{"formula": "(101) surface of α-cristobalite SiO₂ with 4.9 Q³ silanols/nm²", "case": "band of the antisymmetric Si-O stretch of O bonded to two Si (one mode per cell) at the reacting site before the step O-SiMe3* + ZrCp(NMe2)3 → O-Zr(C5H5)(NMe2)2* + SiMe3(NMe2) (earlier: SiMe3(NMe2) binds at O-H and loses NMe2 as HNMe2), in-plane cell area of 1.6 nm²", "xc": "DFT-PBEsol", "remark": "such values missed their lab check in r2SCAN+rVV10", "harmonic wavenumber [cm-1]": 1055}